Computed values

* Eu3In2P4 in Pnnm, #58: r2SCAN+D4 net magnetic moment 2.33 μB per atom
* B2 zirconium cobalt: revTPSS net magnetic moment 0.48 μB per atom
* SrMn2As2 in P-3m1: r2SCAN (remark: in its own antiferromagnetic order) net magnetic moment 0.00 μB per atom
* Co2Al5 in P63/mmc: BLYP net magnetic moment 0.00 μB per atom